Calculated properties

Calculations on the point defect Fe_Zr in monoclinic ZrO2 (energetically preferred configuration in each charge state) with r²SCAN (remark: the spin is unsure; not checked against measurements) yield a V_rel (q = 0) of -2.8 Å3. Calculations on B on C's site next to Mg on C's site in C (Fd-3m) (in its lowest form at each charge) with r²SCAN yield a V_rel (q = 0) of 11.1 Å3, a min. slope of formation energy vs. (001) biaxial tensile strain across orientational variants of the defect, charge 0 of -600 meV/%, a (dE_f/dε_∥)_max over orientations, (001) biaxial strain, tension positive, q = 0 of -533 meV/%, a rate of change of the formation energy with uniaxial-stress tensile strain along [110], q = 0, lowest value over orientations of -343 meV/% and a maximum ∂E_form/∂ε over orientations, uniaxial tension along [110] with lateral relaxation, charge state 0 of -250 meV/%. Calculations on the Mg_Ga-v_O associate in β-Ga2O3 (C2/m, no. 12) (energetically preferred configuration in each charge state) with DD-r²SCAN (remark: not checked against measurements) yield a defect relaxation volume in charge state -1 at E_F = E_VBM of -0.4 Å3, an Ω_rel for q = -1 with E_F at the conduction-band minimum of -7.6 Å3, a sensitivity of the defect formation energy to biaxial tensile strain in the (001) plane, charge state -1, electron chemical potential at the VBM of 49 meV/% and a strain sensitivity of the charged-state formation energy at the VBM, q = -1, uniaxial tensile stress along [100], signed per unit tensile strain of -44 meV/%. With r²SCAN, we obtain for the N_O-H_i associate in monoclinic HfO2 (energetically preferred configuration in each charge state) (remark: not checked against measurements) a V_rel (q = 0) of 0.9 Å3, a rate of change of formation energy with (001) in-plane biaxial tensile strain at charge 0 of -87 meV/% and a strain derivative of the defect formation energy under uniaxial tension along [100], charge state 0 of -7 meV/%. Calculations on the point defect Fe_Al in 2H-AlN (energetically preferred configuration in each charge state) with HSE (remark: not checked against measurements) yield a defect relaxation volume in charge state +1 at E_F = E_VBM of 1.3 Å3, an Ω_rel for q = +1 with E_F at the conduction-band minimum of 8.3 Å3, a sensitivity of the defect formation energy to biaxial tensile strain in the (001) plane, charge state +1, electron chemical potential at the VBM of -1 meV/% and a strain sensitivity of the charged-state formation energy at the VBM, q = +1, uniaxial tensile stress along [100], signed per unit tensile strain of 0 meV/%. Calculations on the point defect Mg_Al in corundum (Al2O3) (energetically preferred configuration in each charge state) with HSE (remark: not checked against measurements) yield a V_rel (q = 0) of 5.4 Å3. Calculations on the N_O-v_Mg associate in MgO (Fm-3m, no. 225) (energetically preferred configuration in each charge state) with r²SCAN (remark: not checked against measurements) yield a defect relaxation volume in charge state -1 at E_F = E_VBM of 4.5 Å3 and an Ω_rel for q = -1 with E_F at the conduction-band minimum of -5.3 Å3. With r²SCAN, we obtain for the point defect O_i in TiSi (Pnma, no. 62) (another low-energy site, O with 4 Ti and 2 Si neighbors, 1.91 Å from the nearest ideal Ti lattice position) (remark: rough, from a coarse k-mesh) an Ω_rel of 8.4 Å3. With r²SCAN, we obtain for Zr on Rh's site in Rh (Fm-3m) an Ω_rel (supercell size: 216 sites) of 6.6 Å3, a nearest defect atom–Rh distance of 2.72 Å and a Q_Bader(Zr), defect atom of 1.73 e. Calculations on the point defect v_Ga in InGaZnO4 (P2/m, no. 10) (ordered cations, ground-state configuration in each charge state) with HSE (remark: a doubtful state; not checked against measurements) yield a V_rel (q = 0) of 6.4 Å3. Calculations on the B_C-v_C associate in 3C-SiC (energetically preferred configuration in each charge state) with DD-r²SCAN (remark: not checked against measurements) yield a defect relaxation volume in charge state +1 at E_F = E_VBM of 4.2 Å3, an Ω_rel for q = +1 with E_F at the conduction-band minimum of 3.9 Å3, a (dE_f/dε_∥)_min over orientations, (001) biaxial strain, tension positive, q = +1, E_F = E_VBM of -99 meV/%, a (dE_f/dε_∥)_max over orientations, (001) biaxial strain, tension positive, q = +1, E_F = E_VBM of -49 meV/%, a minimum ∂E_form/∂ε over orientations, uniaxial tension along [110] with lateral relaxation, charge state +1, Fermi level at E_v of -60 meV/% and an upper limit over orientations of the formation energy vs. tensile strain slope, uniaxial stress along [110], charge +1, Fermi energy at the valence band edge of -14 meV/%. Calculations on the C_Si-v_Si associate in diamond cubic Si (Fd-3m, no. 227) (minimum-energy geometry along the jump path) with HSE (remark: a rival form or path lies close; the same calculation in r2SCAN missed its lab check) yield a defect relaxation volume in charge state -1 at E_F = E_VBM of -32.6 Å3 and an Ω_rel for q = -1 with E_F at the conduction-band minimum of -29.8 Å3. Calculations on the point defect F_i in OsAl (Pm-3m, no. 221) (lowest-energy site, F coordinated by 2 Al and 2 Os) with r²SCAN (remark: rough, from a coarse k-mesh) yield an Ω_rel of 14.7 Å3. With HSE, we obtain for the H_i-H_i associate in bixbyite Y2O3 (energetically preferred configuration in each charge state) (remark: the pair may not be bound; not checked against measurements) a defect relaxation volume in charge state +2 at E_F = E_VBM of 6.0 Å3, an Ω_rel for q = +2 with E_F at the conduction-band minimum of 15.3 Å3, a (dE_f/dε_∥)_min over orientations, (001) biaxial strain, tension positive, q = +2, E_F = E_VBM of -99 meV/%, a (dE_f/dε_∥)_max over orientations, (001) biaxial strain, tension positive, q = +2, E_F = E_VBM of -36 meV/%, a minimum ∂E_form/∂ε over orientations, uniaxial tension along [110] with lateral relaxation, charge state +2, Fermi level at E_v of -59 meV/% and an upper limit over orientations of the formation energy vs. tensile strain slope, uniaxial stress along [110], charge +2, Fermi energy at the valence band edge of -11 meV/%. Calculations on the v_O-v_O associate in argutite (GeO2) (energetically preferred configuration in each charge state) with DD-r²SCAN (remark: not checked against measurements) yield a defect relaxation volume in charge state +2 at E_F = E_VBM of 3.1 Å3, an Ω_rel for q = +2 with E_F at the conduction-band minimum of 19.8 Å3, a sensitivity of the defect formation energy to biaxial tensile strain in the (001) plane, charge state +2, electron chemical potential at the VBM of -225 meV/% and a strain sensitivity of the charged-state formation energy at the VBM, q = +2, uniaxial tensile stress along [100], signed per unit tensile strain of -59 meV/%. With r²SCAN, we obtain for interstitial H in CaF2 (Fm-3m) (in its lowest form at each charge) (remark: not checked against measurements) a defect relaxation volume in charge state +1 at E_F = E_VBM of 6.4 Å3, an Ω_rel for q = +1 with E_F at the conduction-band minimum of 17.2 Å3, a (dE_f/dε_∥)_min over orientations, (001) biaxial strain, tension positive, q = +1, E_F = E_VBM of -90 meV/%, a (dE_f/dε_∥)_max over orientations, (001) biaxial strain, tension positive, q = +1, E_F = E_VBM of -32 meV/%, a minimum ∂E_form/∂ε over orientations, uniaxial tension along [110] with lateral relaxation, charge state +1, Fermi level at E_v of -65 meV/% and an upper limit over orientations of the formation energy vs. tensile strain slope, uniaxial stress along [110], charge +1, Fermi energy at the valence band edge of 17 meV/%.